crystal & space group & theory & remark & ΔE$_{f}$ [eV per atom] \\
\hline
orthorhombic NiPtCoFe & Pmmm & rSCAN & doubtful: it includes the strain energy of another functional's geometry & -0.20 \\
hexagonal Zn$_{3}$LaSi$_{2}$ & P6/mmm & RPBE & doubtful: it includes the strain energy of another functional's geometry & -0.13 \\